First-principles data

amorphous phase of In-Ga-Zn-O with 10:1:1 cation stoichiometry, O atom (neighbours In at 2.16 Å (which has 6 O), In at 2.16 Å (6 O), In at 2.18 Å (6 O), In at 2.19 Å (5 O); 3.65 Å from the defect) at an O vacancy (charge +2; the missing O was bonded to 2 In and 1 Ga; nearest metals Ga at 2.1 Å, In at 2.4 Å, In at 2.4 Å, Zn at 2.9 Å and In at 3.5 Å), 1 eV broadening applied, energy calibrant: measured ZnO peak
functional: LAK with a full core hole on r2SCAN geometries
remark: not checked against measurements; a learned potential made the glass
O K-edge XANES peak height (absolute cross section, peak 1 of 2): 1.03 Mb
O K-edge XAS peak cross-section (peak 2 of 2): 0.90 Mb

reconstructed m-HfO₂(001) (initially bare) with 0.9 per nm² of O→2 F substitutions, recoil ejection of F from the surface, outermost F atom with 2 F-Hf bonds to the surface, recoil along the outward surface normal, 1.06 nm² cell, 0 K
functional: r2SCAN molecular dynamics
remark: not checked against measurements; the fragment may still share charge with the slab where its flight was stopped; from the kinematics of one elastic head-on hit from behind, so not a sputtering threshold
minimum He projectile energy E_min for the threshold recoil: 14.5 eV
minimum Ne projectile energy E_min for the threshold recoil: 8.37 eV
minimum Ar projectile energy E_min for the threshold recoil: 9.57 eV
minimum Kr projectile energy E_min for the threshold recoil: 13.9 eV
minimum Xe projectile energy E_min for the threshold recoil: 18.9 eV
critical electron-beam energy for recoil ejection: 67.9 keV